## Zn₂SnO₄ (P₄₁₂₂) doped with 3.1×10^21 cm^-3 F on O sites (6.25% substitution), periodic array of neutral dopants, site beside 3 Zn and 1 Sn, at the undoped r2SCAN lattice, site symmetry 1, no SOC
r²SCAN results
remark: not checked against measurements; another form is close in energy, and other methods may prefer it
doping-induced valence band edge shift (aligned at the host cores): -0.040 eV
band-unfolding weight of the VBM state: 83 %
projection of the VBM state onto F: 0.1 %
E_C(doped) − E_C(undoped) with the host cores aligned: -0.250 eV
unfolded weight at the conduction band edge E_c: 98 %
atom-projected weight of F at the conduction band edge E_C: 1.6 %

## a bilayer of ZrSSe (S-Zr-Se from the bottom) on PtSe2 in AbC CaB stacking, sites lettered from the bottom, anions in capitals, strained to a common lattice
LDA results
remark: not checked against measurements
energy difference ΔE from the AbC AbC configuration: 93.60 meV per unit cell
vdW gap d_vdW (atomic plane to atomic plane): 3.450 Å
change in electrostatic potential from the bottom vacuum to the top vacuum: -269.1 mV

## amorphous 1:4:1 indium-gallium-zinc oxide, Ga atom (bonded to 4 O; 3.40 Å from the defect) at interstitial H (charge -1; as H on metal; nearest metals Ga at 1.6 Å, Zn at 2.7 Å, Ga at 3.1 Å, Ga at 3.2 Å and Zn at 3.3 Å)
r²SCAN results
remark: not checked against measurements; a learned potential made the glass; usually not the lowest form at this charge; without the cell's charged background, about 0.2 eV higher per unit of positive charge; with the core hole its sign may differ
Ga 1s binding energy shift without final-state effects, relative to the Ga average in the defect-free film: 0.01 eV
Ga 1s binding energy shift without final-state effects, relative to the same atom in the absence of the defect: -0.26 eV

## the gas-phase protolysis SiHCl3 + CH3CH2OH → SiCl3OCH2CH3 + H2
transition-state theory with Eckart tunneling on ωB97M-V//ωB97X-D3(BJ) results
remark: this method missed its lab check on rates
log10 of the high-pressure-limit rate constant (cm³ molecule⁻¹ s⁻¹) at 100 °C: -30.0
log10 of the high-pressure-limit rate constant (cm³ molecule⁻¹ s⁻¹) at 200 °C: -27.0
log10 of the high-pressure-limit rate constant (cm³ molecule⁻¹ s⁻¹) at 300 °C: -24.9
log10 of the high-pressure-limit rate constant (cm³ molecule⁻¹ s⁻¹) at 400 °C: -23.4

## monoclinic ZrO2 (space group P21/c), C on O's site, on the O site with 3 Zr neighbours at a mean 2.09 Å, net spin 0 μB at charge +4 and 1 μB at charge +3
DD-r2SCAN + one-dimensional multiphonon theory with HSE06 coupling results
remark: it has rearranged away from the named sites; other routes probably dominate; such values missed their lab check badly, and real capture can be far faster
direct NMP electron capture cross section, 300 K, charge state +4: 2.3e-20 cm²

## gaseous MoCl(NCMe)⁻, quintet, rearranged, anion of: (acetonitrile)chloromolybdenum
B2GP-PLYP-D3(BJ)//ωB97X-D3(BJ) results
remark: the singlet is spin-contaminated, so the true gap may differ much
electronic energy difference (singlet minus quintet): 0.52 eV

## 2H-aluminum nitride, Cd substitutional on Al, charge +1, spin 1, about C1 symmetry, nucleus: Cd with 4 N at 2.08 to 2.23 Å, part of the defect, 2.2 Å from the atom with the most spin
DD-PBE0 on HSE06 geometries results
remark: the isotropic part lacks core polarization
isotropic part of the hyperfine interaction with cadmium-111: 516 MHz
¹¹¹Cd dipolar hyperfine constant A_dip (A∥ = A_iso + 2A_dip): 25.9 MHz

## dimerized Ge(100)-(2×1), θ(H) = 1 ML, one H on every dimer atom, reaction Ge-H* + Ti(NMe2)4 → Ge-Ti(NMe2)3* + HNMe2 (ligand exchange on a hydrogen-ended surface), A = 1.28 nm² per surface cell
rev-vdW-DF2//r2SCAN+rVV10 results
remark: not checked against measurements; a lower path may exist
barrier height referenced to the adsorbed state: 0.25 eV
apparent activation energy (TS relative to the separated reactants): -0.32 eV
barrier for the back reaction of the adsorbed products: 0.32 eV
overall kinetic barrier for reaction and desorption (largest cumulative climb between any state and a later one): 0.25 eV

## amorphous In-Zn-O with In:Zn = 2:1, O atom (bonded to 3 In; to 4 In without the defect; 2.43 Å from the defect) at an O vacancy holding one H (charge +1; as H on metal; the missing O was bonded to 4 In; nearest metals In at 2.1 Å, In at 2.2 Å, In at 2.4 Å, In at 2.8 Å and Zn at 3.7 Å)
HSE06 on r2SCAN geometries results
remark: such values missed their lab check; a learned potential made the glass; the structure isn't a minimum in HSE06
¹⁷O C_Q: 5.46 MHz

## F/a-Al₂O₃ at 7.2 F atoms nm⁻², F atom (in a molecule with no bond to the surface; bonded to Cl; one of 2 alike) of intact adsorbed ClF3, at a coverage of 0.90/nm²
PBEsol ΔSCF on r2SCAN+rVV10 geometries results
remark: not checked against measurements; one small patch, and a learned potential made the glass; the surface is metastable, as it has a lower form; partly dissociated, with a bond stretched by over 18%; a bond of the surface opens; less sure, as electrons probably drifted into a level that the hole pulls down
F 1s BE shift from the 2-atom average of F bonded to Cl in gas-phase ClF₃: 0.27 eV

## AlCp adsorbed on Al/Cu-terminated η2-CuAl(001) (axes b < c < a)
r2SCAN+rVV10//rev-vdW-DF2 results
remark: the same calculation in rev-vdW-DF2 missed its lab check on binding energies
free energy of adsorption with harmonic vibrational contributions at 200 °C and 10 Pa: -0.22 eV
free energy of adsorption with harmonic vibrational contributions at 300 °C and 10 Pa: 0.00 eV
free energy of adsorption with harmonic vibrational contributions at 400 °C and 10 Pa: 0.23 eV

## free-standing (100) slab of polar orthorhombic (Pca21) ZrO₂ with 6 cation layers, polarization along c, 1×2 supercell of 51 Å², unpassivated, 2 Ga on Zr sites plus 1 V_O, dopants in the central layers
LDA on r2SCAN+rVV10 geometries results
remark: not checked against measurements; the doped film is only metastable
Ga solution energy with β-Ga₂O₃ as the Ga source and monoclinic ZrO₂ as the sink: 0.985 eV per Ga
absolute change on doping in the vacuum-level difference between the two faces: 0.63 eV

## amorphous 1:3:6 indium-gallium-zinc oxide, O atom (bonded to 4 Zn; 3.11 Å from the defect) at an O vacancy holding one H (charge -1; as H on metal; the missing O was bonded to 1 Ga and 2 Zn; nearest metals Ga at 1.8 Å, Zn at 1.9 Å, Zn at 2.5 Å, Ga at 2.9 Å and Zn at 3.4 Å)
r²SCAN results
remark: not checked against measurements; a learned potential made the glass; it may ionize in a larger cell; metals trap two of the electrons, and in HSE06 such forms are almost never as stable as charge +1; without the cell's charged background, about 0.2 eV higher per unit of positive charge; with the core hole its sign may differ
O 1s binding energy shift without final-state effects, relative to the O average in the defect-free film: 0.09 eV
O 1s binding energy shift without final-state effects, relative to the same atom in the absence of the defect: 0.17 eV

## ruthenium substituting for tungsten next to one hydrogen adatom in free-standing monolayer 2H-WSe₂
rev-vdW-DF2 results
remark: the same atoms are lower as another defect; not checked against measurements
E_b (positive if bound) for neutral defects: 1.29 eV

## Si-N bond breaking in silicon nitride (modeled by the cluster SiH(OH)₂-NHSiH₃) by an aqueous F⁻/NH₄⁺ etchant, 3 additional explicit water molecules, 1 M preassociated etchant, associative pathway
ωB97M-V/SMD//B3LYP-D4 results
remark: this method missed its lab check
Gibbs free energy change from the separated reactants to the product complex at 25 °C: -8.0 kJ mol⁻¹

## amorphous 2:3:1 indium-gallium-zinc oxide, metal with a share of the trapped electrons at interstitial H (charge -1; with two electrons trapped on metals)
HSE06 ΔSCF on r2SCAN geometries results
remark: not checked against measurements; a learned potential made the glass; without the cell's charged background, about 0.2 eV higher per unit of positive charge; some sites may ionize in a larger cell; some sites aren't minima in HSE06; some sites include a lasting rearrangement of the glass; most sites are probably less stable than at charge +1
site-averaged In 3d CLS (33 In sites, site BE minus mean In BE in the defect-free film): -0.57 eV
minimum In 3d core-level binding-energy shift over 33 In sites (relative to the In mean in the defect-free film): -1.60 eV
In 3d core-level binding energy shift relative to the In average in the defect-free film (maximum over 33 sites where the atom is In): -0.04 eV
average In 3d binding energy shift of the 7 In atoms coordinated by 3 O, with respect to the In average in the defect-free film: -0.44 eV
average In 3d binding energy shift of the 22 In atoms coordinated by 4 O, with respect to the In average in the defect-free film: -0.61 eV
average In 3d binding energy shift of the 4 In atoms coordinated by 5 O, with respect to the In average in the defect-free film: -0.55 eV

## MoP (space group P-6m2), WC-type structure, in tension along [0001], other stresses relaxed
r²SCAN results
strain energy at 1% tensile strain: 1.9 meV/atom
strain energy at 2.5% tensile strain: 11.4 meV/atom
strain energy at 5% tensile strain: 44.0 meV/atom
strain energy at 7.5% tensile strain: 94.7 meV/atom
strain energy at 10% tensile strain: 158.2 meV/atom
strain energy at 12.5% tensile strain: 227.9 meV/atom

## Rh(001)/P4mm-KNbO₃(001)/Rh(001) junction in short circuit, 16 cation planes thick, ending in NbO2 below and KO above, fcc Rh strained to fit the film, abrupt single-domain model, polarized toward the top interface, reached by spontaneous reversal from the opposite polarity, at the interface that the polarization points away from
r2SCAN+rVV10 results
remark: not checked against measurements
interlayer spacing between the last cation layer of the film and the first electrode layer: 2.12 Å
buckling of the interfacial electrode plane: 0.02 Å
areal Bader charge density of the nearer half of the electrode: 0.28 e/nm²
average Bader charge of the film's outermost O atoms: -1.15 e
maximum O–cation rumpling at the film's termination (positive for O outward): 0.05 Å

## amorphous In-Ga-Zn oxide (In:Ga:Zn = 1:2:1), Zn atom (bonded to 4 O; 2.60 Å from the defect) at interstitial H (charge -1; as H on metal; nearest metals Ga at 1.6 Å, Zn at 2.6 Å, Ga at 2.8 Å, Zn at 2.9 Å and In at 3.0 Å)
LAK on r2SCAN geometries results
remark: such values missed their lab check; a learned potential made the glass; usually not the lowest form at this charge; includes a lasting rearrangement of the glass
QCC C_Q for Zn-67: -14.1 MHz

## reaction Mo(CH2CHCH2)Cp(CO)2* → Mo(CH2CCH2)Cp(CO)2* + H* on Mo(111)
RPBE//rev-vdW-DF2 results
remark: the barrier may be far too high, as the path may not begin at the reactant's lowest pose
activation energy (E_a) relative to the adsorbed reactant state: 0.88 eV
transition-state energy relative to the gas-phase reactant: -1.17 eV

## diamond cubic silicon, interstitial Si, total spin moment of 0 μB in the 0 charge state and 1 μB in the -1 charge state
r²SCAN results
remark: one charge would lose its carrier to a band; such values missed their lab check
emission linewidth at 0 K for hole capture by the -1 charge state: 0.08 eV

## a 4-atom Nb cluster on Ag(111), lowest form found, unreacted with the surface
RPBE results
remark: the same calculation in r2SCAN+rVV10 missed its lab check
binding energy per atom relative to isolated adatoms (positive = bound): 2.26 eV
energy required to detach a single atom from the cluster onto the bare surface as an isolated adatom: 3.09 eV
excess energy per atom relative to the bulk metal: 1.97 eV
binding energy per atom relative to free atoms (positive = bound): 4.41 eV
binding energy relative to separate adsorbed clusters of 2 and 2 atoms (positive if bound): 2.65 eV

## the reaction 2 MoF5(g) + 10/3 (CH3)2NNH2(g) → Mo2N(s) + 10/3 CH3NCH2(g) + 7/6 N2(g) + 10 HF(g)
optB88-vdW//rev-vdW-DF2 results
remark: this method missed its lab check, putting depositions too far uphill
electronic contribution to the reaction energy: 2.42 eV
reaction free energy at 200 °C with each gas at 1 bar: -4.27 eV
reaction free energy at 300 °C with each gas at 1 bar: -5.51 eV
reaction free energy at 400 °C with each gas at 1 bar: -6.77 eV

## amorphous In-Ga-O with In:Ga = 1:2, O atom (bonded to 1 In and 2 Ga; 3.50 Å from the defect) at an O vacancy (charge +2; the missing O was bonded to 3 Ga; nearest metals Ga at 2.1 Å, Ga at 2.4 Å, Ga at 2.5 Å, In at 3.2 Å and Ga at 3.3 Å)
HSE06 on r2SCAN geometries results
remark: such values missed their lab check; a learned potential made the glass
¹⁷O C_Q: 6.75 MHz